Computed values

We ran PBEsol on tetragonal Mg₆Pd₃Sn (space group P4/mmm, no. 123) and found that its lowest principal resistivity ρ_min at 300 K (phonon scattering only) is 8.53 uOhm cm, its resistivity anisotropy ρ_max/ρ_min is 1.57, its resistivity due to phonon scattering at 77 K, calculated with Ziman's formula is 2.01 uOhm cm, its phonon-limited temperature coefficient of resistivity α (300 K) is 0.348 % per K, its Drude relaxation time at 300 K is 11.4 fs and its PBEsol plasma energy is 6.64 eV. When tetragonal As₂CaFe₂ (space group I4/mmm, no. 139) is calculated with r²SCAN, the V/N is 19 A^3/atom.